Q: What does r²SCAN give for orthorhombic Zr3GeO8 [Amm2] (remark: doubtful)?
A: The direction-averaged hole mass m_h (harmonic mean) is 1.843 m_e.

Task: estimate the GGA-PBE result for GeSiO4 [C2221] (+1% uniaxial strain along [001]).
Answer: direction-averaged hole mass m_h (harmonic mean) 2.578 m_e

Task: estimate the rev-vdW-DF2 result for CdGe2I6 [P-3m1].
Answer: direction-averaged hole mass m_h (harmonic mean) 1.147 m_e

Task: estimate the WC result for Rb2K3Cl5 [C2/m] (+2.4% biaxial strain in the (010) plane, other dimensions held).
Answer: direction-averaged hole mass m_h (harmonic mean) 1.380 m_e, E(ε) − E(0) 5.125 meV atom⁻¹ and avg. in-plane stress (+ = tension) 1.184 GPa

Q: What does GGA-PBEsol give for 21R-SiC [R3m] (+4.5% shear strain between [0001] and [1-100])?
A: The direction-averaged hole mass m_h (harmonic mean) is 0.583 m_e, the E(ε) − E(0) is 10.50 meV atom⁻¹ and the shear stress component is 7.217 GPa.
Experimentally, unstrained SiC (4H, P63mc) has a hole mass of 1 m_e (density-of-states).

Task: estimate the GGA-PBEsol result for rhombohedral zinc hafnium tin oxide Zn2HfSnO6 [R3] (at a pressure of 4 GPa) (remark: doubtful).
Answer: direction-averaged hole mass m_h (harmonic mean) 4.104 m_e

Task: estimate the GGA-PBEsol result for rutile (titanium dioxide) (+1.5% biaxial strain parallel to (001), zero out-of-plane strain) (remark: doubtful).
Answer: direction-averaged hole mass m_h (harmonic mean) 5.275 m_e
Experimentally, unstrained TiO2 (anatase, I41/amd) has a hole mass of 0.8 m_e (298 K).

Task: estimate the r²SCAN result for Cd6Se3TeS2 [P2].
Answer: direction-averaged hole mass m_h (harmonic mean) 0.497 m_e

Task: estimate the PBE+D3(BJ) result for demicheleite-(Cl) (bismuth sulfochloride) ((001) biaxial strain, ε = -1%).
Answer: direction-averaged hole mass m_h (harmonic mean) 0.787 m_e, E(ε) − E(0) 0.646 meV atom⁻¹ and avg. in-plane stress (+ = tension) -0.378 GPa

Q: What does revPBE give for a freestanding sheet of antimony telluride (remark: doubtful)?
A: The direction-averaged hole mass m_h (harmonic mean) is 0.531 m_e.

Q: What does DFT-LDA give for rhombohedral gallium aluminum arsenide Ga2Al3As5 [R3m] (at the lattice parameters of In2Al3As5)?
A: The direction-averaged hole mass m_h (harmonic mean) is 0.094 m_e.

Q: What does GGA-PBEsol give for tetragonal hafnium oxide (remark: doubtful)?
A: The direction-averaged hole mass m_h (harmonic mean) is 1.234 m_e.

Task: estimate the GGA-PBEsol result for tetragonal sodium lithium copper oxide NaLi2CuO2 [I4mm] (remark: doubtful).
Answer: direction-averaged hole mass m_h (harmonic mean) 2.268 m_e

Task: estimate the AM05 result for trigonal Zn4S3Te [P3m1].
Answer: direction-averaged hole mass m_h (harmonic mean) 0.274 m_e

Task: estimate the PBE+D3 result for rhombohedral indium gallium aluminum phosphide In2Ga2AlP5 [R3m].
Answer: direction-averaged hole mass m_h (harmonic mean) 0.199 m_e

Q: What does DFT-LDA give for GeC3O8 [C2] (+3% uniaxial strain along [100], other dimensions held)?
A: The direction-averaged hole mass m_h (harmonic mean) is 1.984 m_e.

Q: What does r2SCAN+D3(BJ) give for tetragonal BST50 [P4/mmm] (under uniaxial strain of -1% in the [001] direction) (remark: doubtful)?
A: The direction-averaged hole mass m_h (harmonic mean) is 1.177 m_e.

Task: estimate the r2SCAN+rVV10 result for orthorhombic tungsten molybdenum selenide W3MoSe8 [Imm2] ((001) biaxial strain, ε = -1%).
Answer: direction-averaged hole mass m_h (harmonic mean) 0.781 m_e

Task: estimate the mBJ result for cubic scandium indium nitride Sc3InN4 [Pm-3m] ((001) biaxial strain, ε = -1.6%).
Answer: direction-averaged hole mass m_h (harmonic mean) 0.586 m_e

Q: What does r²SCAN give for tetragonal zirconium hafnium oxide Zr3HfO8 [P4/mmm]?
A: The direction-averaged hole mass m_h (harmonic mean) is 0.718 m_e.

Task: estimate the GGA-PBE result for monoclinic magnesium germanium nitride [P2_1/c] ((010) biaxial strain, ε = -2%).
Answer: direction-averaged hole mass m_h (harmonic mean) 0.813 m_e, E(ε) − E(0) 5.583 meV atom⁻¹ and avg. in-plane stress (+ = tension) -3.363 GPa

Q: What does GGA-PBEsol give for tetragonal magnesium lead oxide MgPbO2 [P4mm]?
A: The direction-averaged hole mass m_h (harmonic mean) is 1.429 m_e.

Task: estimate the GGA-PBEsol result for trigonal cadmium mercury zinc sulfide CdHgZn2S4 [P3m1] (+3% biaxial strain parallel to (0001), zero out-of-plane strain).
Answer: direction-averaged hole mass m_h (harmonic mean) 0.329 m_e, E(ε) − E(0) 15.97 meV atom⁻¹ and avg. in-plane stress (+ = tension) 3.835 GPa

Q: What does GLLB-SC give for trigonal gallium aluminum nitride Ga5AlN6 [P3m1] (under uniaxial strain of +1% in the [11-20] direction)?
A: The direction-averaged hole mass m_h (harmonic mean) is 0.578 m_e.